Calculated properties

Hf6PdGa2 (P-62m) was studied in LDA, where its mean density of states in a window of roughly ±0.2 eV centred on E_F equals 0.965 states/eV per atom.
Within HSE06, MnCo3Ga4 (#123) is found to have a mean density of states in a window of roughly ±0.2 eV centred on E_F of 0.274 states/eV per atom, a degree of spin polarisation around E_F of -25.39 % and a maximum local spin moment of 3.519 μB.
The (11-20) face of AlTiSiN (#186) (5.7 Å thick film) was studied in PBEsol (remark: doubtful: the cells may differ in a second way, such as a distortion that only some of them made, so their differences needn't come from the stated change), where its mean density of states in a window of roughly ±0.2 eV centred on E_F equals 0.448 states/eV per atom.
Within PBEsol, the (1 0 1) face of Fe4Rh5Zn (#123) (11.6 Å thick film) is found to have a mean density of states in a window of roughly ±0.2 eV centred on E_F of 0.758 states/eV per atom, a degree of spin polarisation around E_F of -46.76 % and a maximum local spin moment of 3.213 μB.
Within rev-vdW-DF2, the (0 1 0) face of Ba2SrPd (#71) (12.1 Å thick film) is found to have a mean density of states in a window of roughly ±0.2 eV centred on E_F of 0.834 states/eV per atom.
Within r2SCAN, a (110) film of CaMgAuIn (about 12 Å thick (on the ordered crystal's own axes)) is found to have a mean density of states in a window of roughly ±0.2 eV centred on E_F of 0.523 states/eV per atom.
CoTi2S4 (C2/m) was studied in vdW-DF3-opt1, where its mean density of states in a window of roughly ±0.2 eV centred on E_F equals 0.575 states/eV per atom.
Within r²SCAN+D3(BJ), the (10-10) face of Sc4Zn3Si (#166) (4.0 Å thick film) is found to have a mean density of states in a window of roughly ±0.2 eV centred on E_F of 0.847 states/eV per atom.
Within HSE06, the (110) surface of Nb3Cr (Fm-3m) (11.2 Å film) is found to have a mean density of states in a window of roughly ±0.2 eV centred on E_F of 0.946 states/eV per atom.
Within PBEsol, the (1 0 0) face of HfWSi (#62) (10.3 Å thick film) is found to have a mean density of states in a window of roughly ±0.2 eV centred on E_F of 0.622 states/eV per atom.
Within PBEsol, the (1 1 0) face of Fe2PtPd (#123) (5.7 Å thick film) is found to have a mean density of states in a window of roughly ±0.2 eV centred on E_F of 0.956 states/eV per atom, a degree of spin polarisation around E_F of -62.40 % and a maximum local spin moment of 3.192 μB.
The (11-20) surface of Sc2Pd3Sn2 (R3m) (9.1 Å film) was studied in HISS, where its mean density of states in a window of roughly ±0.2 eV centred on E_F equals 0.525 states/eV per atom.
Within r²SCAN+rVV10, the (1 0 0) face of YRhPO (#129) (7.8 Å thick film) is found to have a mean density of states in a window of roughly ±0.2 eV centred on E_F of 0.201 states/eV per atom.
Within r²SCAN+rVV10, a (110) thin film of HfAl (thickness ~12 Å, Ta replacing the outermost Hf atoms) is found to have a mean density of states in a window of roughly ±0.2 eV centred on E_F of 0.591 states/eV per atom.
Within PBEsol, the (100) surface of MgLaZnIn2 (I-4m2) (6.7 Å film) is found to have a mean density of states in a window of roughly ±0.2 eV centred on E_F of 0.695 states/eV per atom.
Ni4Cu (#87) was studied in BEEF-vdW, where its mean density of states in a window of roughly ±0.2 eV centred on E_F equals 1.351 states/eV per atom, its degree of spin polarisation around E_F equals -73.32 % and its maximum local spin moment equals 0.528 μB.
The (0 1 0) face of Sc2HfPd3Ge3 (#38) (5.8 Å thick film) was studied in PBEsol, where its mean density of states in a window of roughly ±0.2 eV centred on E_F equals 0.668 states/eV per atom.
A (100) film of InSnBi (about 9 Å thick, with Au for the outermost In) was studied in HSE06 (remark: doubtful), where its mean density of states in a window of roughly ±0.2 eV centred on E_F equals 0.442 states/eV per atom.
Within HSE06+D3(BJ), a sheet of NbVS5 (P21/m) (1 layer) is found to have a mean density of states in a window of roughly ±0.2 eV centred on E_F of 0.183 states/eV per atom.
The (1 1 0) face of Ca4ZnAl (#123) (5.2 Å thick film) was studied in r2SCAN (remark: doubtful), where its mean density of states in a window of roughly ±0.2 eV centred on E_F equals 0.823 states/eV per atom.
Within TM, the (001) surface of WRh3 (Pmmn) (14.2 Å film) is found to have a mean density of states in a window of roughly ±0.2 eV centred on E_F of 1.008 states/eV per atom.
Within PBEsol, the (0 0 1) face of CaCrO3 (#62) (10.5 Å thick film) (remark: not the ground state) is found to have a mean density of states in a window of roughly ±0.2 eV centred on E_F of 0.600 states/eV per atom, a degree of spin polarisation around E_F of 99.97 % and a maximum local spin moment of 1.855 μB.
Ru2Rh2NiAl5 (P4mm) was studied in r2SCAN, where its mean density of states in a window of roughly ±0.2 eV centred on E_F equals 0.315 states/eV per atom.
The (1 0 1) face of FeAu4 (#139) (8.4 Å thick film) was studied in HSE06, where its mean density of states in a window of roughly ±0.2 eV centred on E_F equals 0.275 states/eV per atom, its degree of spin polarisation around E_F equals -9.53 % and its maximum local spin moment equals 3.477 μB.
KRh2As2 (#139) was studied in PBEsol, where its mean density of states in a window of roughly ±0.2 eV centred on E_F equals 0.321 states/eV per atom.
Within PBEsol, a (001) thin film of MgZr (slab thickness ca. 10 Å, Miller indices {100} in the underlying cubic lattice, Cd substitution at the outermost Mg positions) is found to have a mean density of states in a window of roughly ±0.2 eV centred on E_F of 1.219 states/eV per atom.
Within PBEsol, the (001) surface of Au3Ag2In (P2/m) (6.4 Å film) (remark: doubtful: the k-mesh, or the interpolation on it, may be too coarse) is found to have a mean density of states in a window of roughly ±0.2 eV centred on E_F of 0.373 states/eV per atom.
Within SCAN+rVV10, the (1 1 0) face of Hf3ZrPd2 (#99) (6.9 Å thick film) is found to have a mean density of states in a window of roughly ±0.2 eV centred on E_F of 1.012 states/eV per atom.
The (10-11) face of TaCo6Ge6 (#191) (11.2 Å thick film) was studied in r2SCAN, where its mean density of states in a window of roughly ±0.2 eV centred on E_F equals 0.575 states/eV per atom.
Within HISS, the (0 0 1) face of Ni3P (#63) (9.9 Å thick film) is found to have a mean density of states in a window of roughly ±0.2 eV centred on E_F of 0.350 states/eV per atom.
The (0 1 0) face of alpha-Nb2C (#62) (4.6 Å thick film) was studied in HSE06, where its mean density of states in a window of roughly ±0.2 eV centred on E_F equals 0.291 states/eV per atom.
Within r2SCAN, the (100) surface of HfZr5N5 (C2/m) (4.8 Å film) is found to have a mean density of states in a window of roughly ±0.2 eV centred on E_F of 0.526 states/eV per atom.